Computed values

Ba2ScTaO6 (barium scandium tantalum oxide) (P4/mmm, tetragonal), -3.6% (001) biaxial strain, out-of-plane dimension fixed by GGA-PBE (remark: doubtful) => hole mass (harmonic mean over directions) 1.607 m_e
ordered Ga0.5Al0.5N (P3m1, trigonal), (11-20) plane strained biaxially by -0.75% by r²SCAN => hole mass (harmonic mean over directions) 0.737 m_e, energy relative to the unstrained cell 1.765 meV/atom, mean in-plane stress, positive in tension -3.247 GPa
ordered SnGe0.5Si1.5N4 (C2, monoclinic) by PBEsol+D3 (remark: doubtful) => hole mass (harmonic mean over directions) 1.463 m_e
GeZrO4 (P-4m2, tetragonal) by r²SCAN (remark: doubtful) => hole mass (harmonic mean over directions) 1.517 m_e
BaSnS2 (barium tin sulfide) (P21/c, monoclinic), (010) plane strained biaxially by +1% by DFT-LDA => hole mass (harmonic mean over directions) 0.423 m_e, energy relative to the unstrained cell 1.431 meV/atom, mean in-plane stress, positive in tension 0.935 GPa
Ba4InNbO8 (barium indium niobium oxide) (C2/m, monoclinic), under an applied pressure of 6 GPa by GGA-PBE (remark: doubtful) => hole mass (harmonic mean over directions) 1.665 m_e
ordered KTa0.5Nb0.5O3 (P4mm, tetragonal), +2% (001) biaxial strain, out-of-plane dimension fixed by revPBE => hole mass (harmonic mean over directions) 1.616 m_e
NaLaTi2O6 (sodium lanthanum titanium oxide) (P4/mmm, tetragonal) by GGA-PBE (remark: doubtful) => hole mass (harmonic mean over directions) 1.268 m_e
LiAlC2O6 (R-3, rhombohedral) by BLYP (remark: doubtful) => hole mass (harmonic mean over directions) 3.986 m_e
matlockite PbFCl, under an applied pressure of 1 GPa by GGA-PBE (remark: doubtful) => hole mass (harmonic mean over directions) 1.522 m_e
CaTa2O6 (calcium tantalum oxide) (P42/mnm, tetragonal) by GGA-PBE => hole mass (harmonic mean over directions) 2.649 m_e
Sc3AlN4 (P-43m), -1.5% uniaxial strain along [110] by GLLB-SC => hole mass (harmonic mean over directions) 2.272 m_e